{"formula": "2×1-reconstructed clean Si(001)", "case": "reaction SnH4(g) → SnH3* + H* (dissociative adsorption; SnH3 goes to the Ge atom and H to the Si atom) at the two atoms of one dimer (bare Si and bare Ge), 2.36 nm² simulation cell", "xc": "RPBE//r²SCAN+rVV10", "remark": "not checked against measurements", "adsorption energy prior to reaction, negative for binding [eV]": -0.23, "overall reaction energy, from the separated reactants to the product [eV]": -1.60}
{"formula": "otherwise hydrogen-terminated Si(110) surface", "case": "reaction C2H2(g) → C2H2* (addition to dangling bonds; one C atom bonds to each site) at two top atoms that surface each other across a trough (bare Si and bare Si), 1.25 nm² simulation cell", "xc": "rev-vdW-DF2//r²SCAN+rVV10", "remark": "not checked against measurements; its electronic state is in doubt", "adsorption energy prior to reaction, negative for binding [eV]": -0.15}
{"formula": "α-cristobalite SiO2(101) with 4.9 single silanols per nm²", "case": "etch step (*O)3HfF + H2O(g) → (*O)2HfF(OH)···*OH (H2O adding across the Hf-O back bond; Hf in place of the reacting Si atom), 1.63 nm² cell", "xc": "HSE06-D3(BJ)//r²SCAN+rVV10 with a ωB97M-V cluster correction", "remark": "not checked against measurements", "pre-reaction adsorption energy (negative = favorable) [eV]": -1.11, "energy of the product state with respect to the non-interacting reactants [eV]": -0.36}
{"formula": "Ge(001)-(2×1)-H surface", "case": "reaction SiH4(g) + H* → SiH3* + H2(g) (exchange with a surface group; the molecule's Si atom gives one of its own H atoms to the leaving group, and takes the surface's) at a surface Ge atom, 2.56 nm² simulation cell", "xc": "ωB97M-V//r²SCAN+rVV10", "remark": "not checked against measurements", "adsorption energy prior to reaction, negative for binding [eV]": -0.28, "reaction energy ΔE, separated reactants → separated products [eV]": -0.24, "energy change from separated reactants to products still adsorbed on the surface [eV]": -0.28, "desorption energy E_des (gaseous product) [eV]": 0.05}